Formula  Symmetry  System  Method  Remark  Result
weissbergite (thallium antimony disulfide)  -  (100) surface plane, film thickness 8.6 Å  HSE06  -  ionization energy 5.41 eV
Mg5SrY4  P4/mmm, no. 123  V_Mg^{×} (site 2 of 3), 40-atom supercell, referenced to the pure elements  HSE06  doubtful: it includes the strain energy of another functional's geometry  defect formation energy 1.32 eV
Ag3MnSe4  I-42m, no. 121  (100) surface plane, film thickness 11.7 Å  r²SCAN  -  density of states within about 0.2 eV of the Fermi energy 0.465 states/eV per atom; spin polarization near the Fermi level 44.24 %; maximum local spin moment 3.569 μB
NV2Zn  R-3m, no. 166  (11-20) surface plane, film thickness 8.6 Å  HSE06  doubtful: it includes the strain energy of another functional's geometry  surface energy 2.29 J m-2
IrNiY2  P21/m, no. 11  (010) surface plane, film thickness 8.1 Å  PBEsol  -  work function Φ 3.47 eV
BiGaSr4  C2/c, no. 15  -  r²SCAN  -  density of states within about 0.4 eV of the Fermi energy 0.645 states/eV per atom
F6InMoZn  P312, no. 149  H_i^{×}, 27 atoms per supercell  HSE06  doubtful  calculated widest band gap in the vicinity of the Fermi level 2.916 eV
AlNOZn  Pca21, no. 29  C_N, substituted fraction x = 1/8  PET-OMat-S (machine-learned potential)  -  ΔE_sub 4.17 eV
Cl4F2OsRb2  C2/m, no. 12  V_Cl^{×}, 36 atoms per supercell  r²SCAN  doubtful: the run may have ended in a false, metastable or unconverged electronic or spin state  M_tot per cell 7 μB; maximum local spin moment 1.132 μB
In2Se5  Cc, no. 9  -  PET-MAD-S 1.6+D3(BJ) (machine-learned potential)  -  cell volume per atom 27.6 Å³/atom
CoTi2S4  C2/m  (001) surface, 10.2 Å film  PBEsol  -  calculated band-gap energy 0.00 eV
F3PdTl  Pm-3m, no. 221  V_Tl^{×}, 40 atoms per supercell  HSE06  -  density of states within about 0.4 eV of the Fermi energy 0.207 states/eV per atom